First-principles data

a symmetry test for piezoelectricity predicts that barium metatantalate (P4/mmm, no. 123) has a maximum piezoelectric energy-harvesting FOM (e31,f)²/(ε_0ε_r) of 0.0 GPa, a hydrostatic piezoelectric coefficient dh of 0.0 pC/N, a maximum shear piezoelectric coefficient of 0.0 pC/N and a maximum thickness-shear electromechanical coupling coefficient k² of 0.0 %. a symmetry test for piezoelectricity gives CaSrIBr₃ (P2₁/c, no. 14) a maximum piezoelectric energy-harvesting FOM (e31,f)²/(ε_0ε_r) of 0.0 GPa, a hydrostatic piezoelectric coefficient dh of 0.0 pC/N, a maximum shear piezoelectric coefficient of 0.0 pC/N and a maximum thickness-shear electromechanical coupling coefficient k² of 0.0 %. DFT-PBEsol gives RbBe2F5 (P31m) a maximum piezoelectric energy-harvesting FOM (e31,f)²/(ε_0ε_r) of 0.1 GPa. a symmetry test for piezoelectricity predicts that Ca₃PN (R-3c, no. 167) has a maximum piezoelectric energy-harvesting FOM (e31,f)²/(ε_0ε_r) of 0.0 GPa, a hydrostatic piezoelectric coefficient dh of 0.0 pC/N, a maximum shear piezoelectric coefficient of 0.0 pC/N and a maximum thickness-shear electromechanical coupling coefficient k² of 0.0 %.